Computed values

* Ga₃AlNSb₃ [R3m, #160]: PBEsol energy of formation 0.13 eV/atom
* In₂Al₂PAs₃ [Cmmm, #65]: rMS-RPBEl energy of formation -0.06 eV/atom
* MgCdCl₂ [R3̄m, #166]: vdW-DF-C09 energy of formation -1.47 eV/atom
* YNbCN [P6̄m2, #187]: rVV10 (remark: doubtful: it includes the strain energy of another functional's geometry) energy of formation -0.93 eV/atom
* C₁₁H₂₄Cl₆Tl₂Te₂ [P1̄, #2]: r²SCAN+D3(BJ)-ATM energy of formation -0.31 eV/atom
* HfVRuNi [P4mm, #99]: PBEsol energy of formation -0.32 eV/atom
* PdNiInBi [P4mm, #99]: HSE06 (remark: doubtful: it includes the strain energy of another functional's geometry) energy of formation -0.17 eV/atom
* V2Al [I4/mmm]: RPA@r²SCAN energy of formation -0.20 eV/atom